Computed values

HfTiBr5Cl3 in P1 / PBE+D3(BJ) / energy of mixing from HfTiCl8 and HfTiBr8 in the P2 structure: 2.005 meV/atom